Calculated properties

NbIn2 in P4/mmm
functional: HSEsol
elastic stiffness c13: 54.59 GPa
elastic stiffness c33: 262.4 GPa
elastic stiffness c44: 38.96 GPa
Hill-averaged Poisson ratio: 0.361
aggregate compressional wave velocity VP: 4.285 km/s
polycrystalline transverse sound velocity: 1.998 km/s

Cu4PtSr in P-6m2
functional: HSE06 hybrid DFT
lowest zone-center optical phonon frequency (negative if imaginary): 73.55 cm^-1